Calculated properties

Task: estimate the ωB97M-V//ωB97X-D3(BJ) result for the gas-phase abstraction Ni(acac)2 + H → Ni(CH3C(O)CHC(CH2)O)(acac) + H2 (acac: acetylacetonate) (remark: this method missed its lab check on transition metals' reaction enthalpies; a ground state's spin is unsure).
Answer: ΔrH(298 K) -37.2 kJ mol⁻¹, ΔG of reaction at 100 °C and 1 bar -43.3 kJ mol⁻¹, ΔG of reaction at 200 °C and 1 bar -45.4 kJ mol⁻¹, ΔG of reaction at 300 °C and 1 bar -47.6 kJ mol⁻¹ and ΔG of reaction at 400 °C and 1 bar -49.8 kJ mol⁻¹

Q: What does PW6B95-D3(BJ)//ωB97X-D3(BJ) give for the gas-phase abstraction SiH4 + Cl → SiH3 + HCl?
A: The ΔrH(298 K) is -47.9 kJ mol⁻¹.

Task: estimate the r2SCAN+rVV10//PBE0-D3(BJ) result for the gas-phase reaction SiBr3N(CH3)2 → SiBr2N(CH3)2 + Br (remark: not checked against measurements).
Answer: ΔrH(298 K) 365.0 kJ mol⁻¹

Task: estimate the ωB97M(2)//PBE0-D3(BJ) result for the gas-phase reaction Zn(C2H5)(dmap) → Zn(C2H5)(CH3) + CH3N(CH3)CH2CHO (dmap: 1-dimethylamino-2-propoxide) (remark: not checked against measurements).
Answer: ΔrH(298 K) 159.8 kJ mol⁻¹

Task: estimate the optB88-vdW//PBE0-D3(BJ) result for the gas-phase reaction TaCl4 → TaCl3 + Cl (remark: a ground state's spin is unsure).
Answer: ΔrH(298 K) 425.1 kJ mol⁻¹

Q: What does ωB97M-V//ωB97X-D3(BJ) give for the gas-phase reaction MoCl5 + Si(OH)(OSiH3)3 → Mo(OSi(OSiH3)3)Cl4 + HCl (second reactant: a molecular model of a lone silanol; surface modeled: silica) (remark: not checked against measurements)?
A: The ΔrH(298 K) is -56.1 kJ mol⁻¹, the ΔG of reaction at 100 °C and 1 bar is -31.3 kJ mol⁻¹, the ΔG of reaction at 200 °C and 1 bar is -24.6 kJ mol⁻¹, the ΔG of reaction at 300 °C and 1 bar is -18.0 kJ mol⁻¹ and the ΔG of reaction at 400 °C and 1 bar is -11.5 kJ mol⁻¹.

Task: estimate the CCSD(T)//PBE0-D3(BJ) result for the gas-phase reaction Al(CH3CH(CH2)CH3)2(CH3) → Al(CH3CH(CH2)CH3)(CH3) + CH3CH(CH2)CH3 (remark: not checked against measurements).
Answer: ΔrH(298 K) 329.5 kJ mol⁻¹

Q: What does optB88-vdW//PBE0-D3(BJ) give for the gas-phase reaction MoOI3 → MoOI2 + I (remark: not checked against measurements)?
A: The ΔrH(298 K) is 238.2 kJ mol⁻¹.

Task: estimate the ωB97M(2)//PBE0-D3(BJ) result for the gas-phase reaction Rh(iPr-amd)(C2H4)2 + NH3 → Rh(NH2)(C2H4)2 + HiPr-amd (iPr-amd: N,N'-diisopropylacetamidinato) (remark: not checked against measurements).
Answer: ΔH_rxn at 298 K 138.0 kJ mol⁻¹

Q: What does PW6B95-D3(BJ)//ωB97X-D3(BJ) give for the gas-phase reaction HfCpCl3 + SiH(NH2)3 → HfHCl3 + Si(NH2)3(cyclo[CHCHCHCHCH]) (second reactant: a molecular model of a hydride on nitride; surface modeled: silicon nitride) (remark: not checked against measurements)?
A: The ΔrH(298 K) is 200.4 kJ mol⁻¹.

Q: What does r2SCAN-D4//PBE0-D3(BJ) give for the gas-phase reaction WF4 + NH3 → WF3(NH2) + HF (remark: not checked against measurements; the program warned about an electronic state)?
A: The ΔH_rxn at 298 K is 45.3 kJ mol⁻¹.

Task: estimate the r2SCAN-D4//PBE0-D3(BJ) result for the gas-phase reaction CH3C(O)NCH2 → CH3CO + CH2N (remark: not checked against measurements).
Answer: ΔrH(298 K) 288.2 kJ mol⁻¹

Task: estimate the rev-vdW-DF2//PBE0-D3(BJ) result for the gas-phase reaction AlH2(CH3CH(CH3)O) → AlH2(CH3CHO) + CH3 (remark: not checked against measurements).
Answer: ΔrH(298 K) 339.0 kJ mol⁻¹

Q: What does CCSD(T)//PBE0-D3(BJ) give for the gas-phase reaction WOBr → WBr + O (remark: not checked against measurements)?
A: The ΔrH(298 K) is 731.2 kJ mol⁻¹.

Task: estimate the PW6B95-D3(BJ)//ωB97X-D3(BJ) result for the abstraction reaction TiCl₄ + H → TiCl₃ + HCl in the gas phase (remark: the same calculation in ωB97M-V missed its lab check on transition metals' reaction enthalpies).
Answer: ΔrH(298 K) -67.7 kJ mol⁻¹

Q: What does optB88-vdW//PBE0-D3(BJ) give for the gas-phase reaction AlBr2Cl → AlBr2 + Cl (remark: not checked against measurements)?
A: The ΔrH(298 K) is 450.9 kJ mol⁻¹.